Calculated properties

SevenNet-0 (machine-learned potential) gives neutral Ni_S (next to 3 Co and 1 Ni) in NiCo₅S₈ [I4̄m2] (28-atom supercell, referenced to the pure elements) a defect formation energy of 1.99 eV.
HISS gives a thin (010)-oriented layer of MnB₄ (about 11 Å thick, with carbon in place of the outermost boron) (remark: doubtful) a magnetic moment per atom of 0.30 μB per atom.
hybrid DFT (HSE06) predicts that a vanadium substitutional on Mo in Ga₂Mo₂C [P6₃/mmc] (with 6.25% vanadium) has a D(E) averaged from about 0.4 eV below to about 0.4 eV above EF of 0.331 states/eV per atom.
DFT (r2SCAN) gives neutral Xeᵢ in GaTiMg₂ [P4/mmm] (supercell of 32 atoms) a largest host-atom relaxation distance of 3.073 Å.